formula; symmetry; method; volume [Å³ per atom]
LiAuTa2O6; R3; DFT-PBE; 11.9